| Crystal | Symmetry | Case | Method | Result | experiment |
|---|---|---|---|---|---|
| trigonal Pd<sub>2</sub>Si | P31m | neutral hydrogen interstitial defect, 27 atoms per supercell | DFT-PBEsol | average DOS within approximately ±0.4 eV of the Fermi level 0.151 states/eV per atom | - |
| rhombohedral ordered Sc<sub>0.5</sub>In<sub>0.5</sub>N | R-3m | (11-20) surface plane, 14.8-Å-thick slab | DFT-r2SCAN | electron affinity 3.5 eV | - |
| Ta<sub>3</sub>Te<sub>2</sub>S<sub>4</sub> | - | two-dimensional (2D) nanosheet | DFT-PBEsol | mean NN distance 2.517 Å; distance between the outermost atomic planes 3.883 Å; unit-cell parameter a 5.905 Å; b-axis length 10.24 Å; average nearest-neighbor distance around S (CN = 3) 2.453 Å; average nearest-neighbor distance around Te (CN = 3) 2.791 Å | - |
| Be3ZnS2Se2 | R3m | - | DFT-PBEsol | single-crystal elastic constant C13 42.22 GPa; single-crystal elastic constant C33 179.2 GPa; single-crystal elastic constant C44 42.45 GPa; ν<sub>VRH</sub> 0.255; longitudinal sound velocity v<sub>l</sub> (polycrystalline) 6.131 km s⁻¹; polycrystalline shear wave velocity 3.514 km s⁻¹ | - |
| Mg2SnSiN4 | I-4 | (100) surface, 9.5 Å film | DFT-PBE | electron affinity 5.3 eV | - |
| orthorhombic SnO | Pmn2<sub>1</sub> | two-dimensional (2D) nanosheet, 3 layers thick | rev-vdW-DF2 | cleavage energy 0.3 J m-2 | - |
| α-Sn | - | - | PET-OMAD-S (machine-learned potential) | incompressibility 42 GPa | bulk modulus = 42.6 GPa (α (diamond cubic)) |
| orthorhombic NiCuAl | Imm2 | - | DFT-PBE | polycrystalline shear wave velocity 2.602 km s⁻¹; Debye temperature (elastic) 378.9 K | - |
| wurtzite GaAs | P63mc | (11-20) surface, 6.0 Å film | vdW-DF-C09 | IP 5.3 eV | GaAs (phase not stated): ionisation energy = 5.47 eV (photothreshold) |
| K2PtS2 | C2/m | - | DFT (LDA) | unit-cell parameter a 7.742 Å; b-axis length 9.168 Å; unit-cell edge length c 3.583 Å | - |
| tetragonal Cs<sub>2</sub>RbI<sub>3</sub> | I4/mmm | - | HSE06@PBE | calculated direct band gap 4.864 eV | - |
| RhNiAs | P4/nmm | neutral As-on-Rh antisite, 24-atom cell | DFT-PBEsol | average DOS within approximately ±0.4 eV of the Fermi level 0.401 states/eV per atom | - |